First-principles data

Within HSE06, In2TeSe2 in Cc is found to have a calculated smallest valence-to-conduction band separation at the same k-point of 0.96 eV and a calculated E_g (with SOC) of 0.90 eV. The (001) surface of YIn7Se20 in Cm was studied in r2SCAN+rVV10, where its E_surf equals 0.23 J/m². strontium niobium oxide (Sr3Nb2O8) in R-3m (gap: G0W0, wavelength: 589, thickness: 500) was studied in r2SCAN, where its calculated Kane energy parameter of the lowest vertical band-to-band transition equals 0.00 eV. Within r2SCAN, the (11-21) facet of Zr-Co-Ga compound ZrCoGa in P-62m is found to have a molecular H2O adsorption energy (DFT, r2SCAN) of -1.05 eV. The (20-23) surface of WFe2 in P63/mmc was studied in r2SCAN, where its E_surf equals 3.04 J/m². Ba2SiSe2S2 in P21/m was studied in HSE06, where its calculated smallest valence-to-conduction band separation at the same k-point equals 3.82 eV. The (112) facet of titanium tin antimonide (Ti12SnSb3) in Pmmm was studied in r2SCAN, where its E_surf equals 1.68 J/m². Zr2SiAsSe2 in P-4m2 was studied in r2SCAN, where its surface energy of the most stable facet and termination equals 0.07 J/m² and its work function ϕ of the energetically favoured termination of the easiest-to-form crystal face equals 4.62 eV. the Pu-Pd-Al compound PuPdAl in Imma was studied in r2SCAN, where its cell volume per atom equals 19.1 Å³ per atom. Sr2SeS in R-3m was studied in r2SCAN, where its formation energy per atom equals -2.42 eV/atom. Within r2SCAN, zirconium cobalt silicide (Zr16CoSi7) in I422 is found to have a calculated band gap of 0.00 eV. Within r2SCAN, Ag16Hg8Ge7IrS32 in P1 is found to have a maximum local moment m_max of 0.30 μ_B, a saturation magnetization of 0.00 T and an energy advantage of parallel spin alignment over the best alternative arrangement of -4 meV per magnetic atom. Ga15FeSi8Te8 in C2 was studied in r2SCAN+rVV10, where its calculated density equals 4.83 g/cm³, its formation energy with respect to competing phases equals 111 meV per atom and its cohesion energy equals 3.53 eV/atom. A neutral O vacancy in Bi3TiNbO9 in P21 (O-rich) was studied in r2SCAN, where its formation energy equals 3.84 eV. hafnium tantalum nitride (Hf4TaN4) in I4/m was studied in r2SCAN, where its weighted surface energy of the Wulff shape equals 1.86 J/m², its Wulff area fraction of the main facet family equals 62 %, its ECS flatness equals 1.04, its elongation ratio of the Wulff shape equals 1, its sphericity Ψ of the equilibrium particle shape equals 0.83 and its energy of formation for a particle 5 nanometres in size equals -1.421 eV/atom. The (011) facet of copper magnesium iridium oxide (CuMg2IrO6) in P21/c was studied in r2SCAN, where its E_surf equals 1.26 J/m².